CdCo2F6 (No. 162) by r²SCAN → total magnetic moment per atom 0.7 Bohr magnetons per atom
AgDySi (No. 189) by HSE06 → total magnetic moment per atom 1.7 Bohr magnetons per atom
AlMn2Mo, film, in (110) orientation,, film thickness ~8 Å by r²SCAN (remark: doubtful) → total magnetic moment per atom 1.1 Bohr magnetons per atom
Co3Fe2Ni4 (100) (No. 12), 10.0 Å slab by r²SCAN+rVV10 → total magnetic moment per atom 1.6 Bohr magnetons per atom
Al2O7V2 (No. 15) by LDA+U → total magnetic moment per atom 0.2 Bohr magnetons per atom
Cl4Cs2F2Mn (100) (No. 139), 10.3 Å slab by HISS → total magnetic moment per atom 0.3 Bohr magnetons per atom
Mn2Rh3Ge (P-3m1) by r²SCAN → total magnetic moment per atom 1.5 Bohr magnetons per atom
NiC4N2H8O4 (No. 12) by rVV10 → total magnetic moment per atom 0.1 Bohr magnetons per atom
B8MnV5 (No. 5) by HSE06 → total magnetic moment per atom 0.2 Bohr magnetons per atom
nickel (111), 8.0 Å slab by r²SCAN → total magnetic moment per atom 0.8 Bohr magnetons per atom
O4VW (100) (No. 31), 4.2 Å slab by PBEsol → total magnetic moment per atom 0.1 Bohr magnetons per atom
GdInPd (10-10) (No. 189), 19.7 Å slab by PBEsol → total magnetic moment per atom 2.4 Bohr magnetons per atom
Co4Nb3Si4Ta (No. 25) by HISS → total magnetic moment per atom 0.6 Bohr magnetons per atom
RuNi (P3m1), (11-20) surface, 3.9 Å film by HSEsol → total magnetic moment per atom 1.0 Bohr magnetons per atom
Co3FeGa2 (101) (No. 123), 8.1 Å slab by PBEsol → total magnetic moment per atom 0.8 Bohr magnetons per atom
Cl6MgMnRb (100) (No. 5), 13.0 Å slab by HSE06 → total magnetic moment per atom 0.4 Bohr magnetons per atom
In2O5V (001) (No. 63), 10.3 Å slab by r²SCAN → total magnetic moment per atom 0.1 Bohr magnetons per atom
Co5IrNi (No. 107) by r²SCAN → total magnetic moment per atom 1.5 Bohr magnetons per atom
FeGeOSe (No. 29), nanosheet, layer count 1 by HSEsol (remark: not the ground state) → total magnetic moment per atom 1.0 Bohr magnetons per atom
Rb3NiO2, (100) film, about 9 Å thick, with Na for the outermost Rb by PBEsol (remark: doubtful) → total magnetic moment per atom 0.2 Bohr magnetons per atom
Co2Pt, film, in (110) orientation,, approx. thickness: 7 Å, orientation: {100} (parent cubic basis), substitution: Ni for outermost Co by HSE06 (remark: doubtful: the cells may be in different spin or electronic states, so their differences needn't come from the stated change) → total magnetic moment per atom 1.2 Bohr magnetons per atom
plutonium trichloride (0001) (No. 176), 8.3 Å slab by LDA+U+SOC → total magnetic moment per atom 1.1 Bohr magnetons per atom
I6Mn2Pb (No. 12), nanosheet, layer count 1 by r²SCAN+D3(BJ) → total magnetic moment per atom 1.1 Bohr magnetons per atom
CCr2Pd2 (10-11) (No. 166), 4.8 Å slab by r²SCAN+rVV10 (remark: doubtful: the run may have ended in a false, metastable or unconverged electronic or spin state) → total magnetic moment per atom 0.9 Bohr magnetons per atom
Ba3FeO6Sb2 (10-10) (No. 164), 10.0 Å slab by r²SCAN (remark: not the ground state) → total magnetic moment per atom 0.3 Bohr magnetons per atom
Cu3Ni4 (100) (No. 139), 4.9 Å slab by HSE06 → total magnetic moment per atom 0.6 Bohr magnetons per atom
RhCo3Pt (R3m), (11-20) surface, 7.8 Å film by PBEsol → total magnetic moment per atom 1.2 Bohr magnetons per atom
Co3Ni (Pmmn), (001) surface, 12.8 Å film by r²SCAN+rVV10 → total magnetic moment per atom 1.5 Bohr magnetons per atom
Al5CoPd4 (110) (No. 123), 6.3 Å slab by r²SCAN → total magnetic moment per atom 0.1 Bohr magnetons per atom
MnNi9Pt2, film, in (0001) orientation,, approx. thickness: 12 Å, orientation: {111} (parent cubic basis), substitution: Pd for outermost Ni by r²SCAN → total magnetic moment per atom 0.9 Bohr magnetons per atom
AlFe4Hf5 (No. 123) by r²SCAN → total magnetic moment per atom 0.2 Bohr magnetons per atom
CoNi, film, in (001) orientation,, film thickness ca. 8 Å, Miller–Bravais indices {10-11} in the hexagonal parent, Fe substitution at the outermost Co positions by PBEsol → total magnetic moment per atom 1.4 Bohr magnetons per atom